We ran DFT (PBE) on neutral antisite Si on the Sn sublattice in ordered MgSn₀.₅Si₀.₅N₂ (I4̄) (40-atom simulation cell) and found that its calculated largest spacing between adjacent energy levels near the Fermi level is 2.134 eV and its calculated electronic gap between occupied and empty levels is 2.134 eV.

When 2H-molybdenum disulfide is calculated with non-SCC DFTB+LJ (tight binding), the calculated largest spacing between adjacent energy levels near the Fermi level is 1.809 eV and the calculated electronic gap between occupied and empty levels is 1.809 eV.

When ordered ZnIn₀.₅Al₁.₅O₄ (Cm) is calculated with r2SCAN+D3(BJ)-ATM, the calculated largest spacing between adjacent energy levels near the Fermi level is 2.639 eV and the calculated electronic gap between occupied and empty levels is 2.639 eV.

When a neutral Co vacancy in O3-NaCoO2 (R-3m) (28-atom cell) is calculated with r2SCAN meta-GGA, the calculated largest spacing between adjacent energy levels near the Fermi level is 0.849 eV and the calculated electronic gap between occupied and empty levels is 0.291 eV.